DFT results

At the DFT-r2SCAN level, PtPb2 [No. 140] shows a formation energy of -0.17 eV/atom.
At the DFT-r2SCAN level, the (021) surface of La2Ni2O5 [C2/c] shows a surface energy of 1.24 J/m2.
At the DFT-r2SCAN level, a neutral Pr monovacancy in Pr3Ir4Si4 [No. 71] (in the praseodymium-rich limit) shows a formation energy of 4.28 eV.
At the DFT-HSE06 level, Bi2In3S7 [No. 12] shows a calculated band gap of 1.73 eV.
At the r2SCAN+rVV10 level, Bi2SeS2 [Pnma] shows a formation energy of -0.45 eV/atom.
According to DFT-r2SCAN, Bi4Ru6O19 [No. 146] (spin polarisation off) has a calculated band gap of 0.00 eV.
According to DFT-r2SCAN, copper(I) tetracyanoborate [No. 215] has an electronic permittivity by r2SCAN of 3.14.
According to r2SCAN+rVV10, Ba3Nb2O7 [I4/mmm] has an elongation of the equilibrium shape of 1, a flatness of the equilibrium shape of 1.846, a share of the equilibrium shape on its main form of face of 47 %, a mean surface energy of the equilibrium shape of 1.04 J/m², a formation energy of a 5 nm particle of -3.003 eV per atom and a sphericity of the equilibrium shape of 0.85.
According to DFT-r2SCAN, a dilute Po dopant in ordered Ta0.5Nb0.5C [No. 166] has a heat of solution of Po on Nb's site of 6.83 eV, a heat of solution of Po on Nb's site at saturation of 6.83 eV and a change of volume by one atom of Po on Nb's site of 9.5 Å³.
As measured, Cu2O (Pn-3m) has a band gap of 2.0 eV (cuprite). At the DD-r2SCANH with spin-orbit coupling level, cuprite (dicopper oxide) shows a calculated band gap of 1.73 eV.
According to HSE06, as a correction to r2SCAN+rVV10, the (110) face of K2ZnO2 [No. 72] has an ionisation energy by HSE06 of 2.72 eV and an electron affinity by HSE06 of -1.10 eV.
According to DFT-r2SCAN, the (010) face of Mn5Fe [No. 65] (remark: on (010), nearest to Mn) has a barrier to splitting adsorbed H2O in r2SCAN of 0.32 eV and a transition-state energy for splitting H2O in r2SCAN of -0.127 eV.
At the DFT-r2SCAN level, Hf2Zr3N4 [P-3m1] shows a volume of 13.2 Å³/atom.
According to r2SCAN, against HSE06's band edges, a Mn-on-Si substitution in δ′-strontium metasilicate has a defect's donor level, below the conduction-band bottom of 4.50 eV, a defect's acceptor level, above the valence-band top of 3.12 eV and a defect's deepest level, from the nearer band edge of 3.12 eV.
According to DFT-r2SCAN, Mg3Pd7As4 [No. 12] has a magnetic moment of 0.00 μB/atom.
At the DFT-r2SCAN level, the (112) surface of LuNiGa4 [Cmcm] (no spin) shows a surface energy of 1.07 J/m2.
According to GW (G0W0 from r2SCAN), NaInSn2 [No. 19] (start: r²SCAN) has a calculated band gap of 0.49 eV.
At the DFT-r2SCAN level, BaMg2In2 [No. 139] shows a density of 4.62 g/cm³, an energy above competing phases of -22 meV/atom, a cohesive energy of 2.47 eV/atom and a states at Fermi level of 0.44 per eV per atom.
According to DFT-r2SCAN, the (100) surface of BiAlO3 [Pcca] has a surface energy of 0.60 J/m2.
At the DFT-r2SCAN level, Fe4Al3 [No. 139] shows a shear modulus of 64 GPa and a Young's modulus of 167 GPa.
According to DFT-r2SCAN, the (114) face of PbMg8Hg16Cd7S32 [No. 121] has a surface energy of 0.33 J/m2.
At the DFT-r2SCAN level, an interstitial H atom in BaMg11Al [No. 12] shows a binding energy of one added H atom of 0.16 eV, a volume that one added H atom takes up of 1.6 Å³ and a change of the cell's net moment with one H atom added of 0.00 μB.
At the band alignment in G0W0 (on r2SCAN's bands) level, the (110) face of magnesium telluride [No. 216] (against: CdTe) shows an ionisation energy by G0W0 of 7.28 eV, an electron affinity by G0W0 of 3.16 eV, a barrier for electrons from CdTe by G0W0 at the most stable face of 1.33 eV, a barrier for holes from CdTe by G0W0 at the most stable face of 0.98 eV and a limiting barrier from CdTe by G0W0 of 0.98 eV.
At the DFT-r2SCAN level, NaWO3 [No. 221] shows an elongation of the equilibrium shape of 1, a flatness of the equilibrium shape of 1, a mean surface energy of the equilibrium shape of 1.248 J/m², a formation energy of a 5 nm particle of -2.173 eV per atom and a sphericity of the equilibrium shape of 0.94.
At the DFT-r2SCAN level, Ni6O7 [No. 148] shows a formation energy of -1.09 eV/atom.
According to DFT-r2SCAN, Mn6Co5Ga [No. 156] has a volume of 11.9 Å³/atom.
At the DFT-PBEsol level, Zr5C3N2 [No. 166] shows a shear modulus of 182 GPa and a Young's modulus of 440 GPa.
According to r2SCAN+rVV10, SmInS3 [No. 26] has a bulk modulus of 77 GPa.
According to DFT-r2SCAN, the (001) face of Zr6Sb2N [No. 12] has a surface energy of 1.66 J/m2.
According to DFT-HSE06, ordered SnTe0.25S0.75 [No. 6] has a calculated least direct gap of 1.12 eV and a calculated band gap with spin-orbit coupling of 0.70 eV.
At the DFT-r2SCAN level, the (001) face of Ti3Nb2C4 [No. 12] shows a work function of 3.42 eV.
At the DFT-r2SCAN level, LiBaSb [No. 194] shows a bulk modulus of 32 GPa.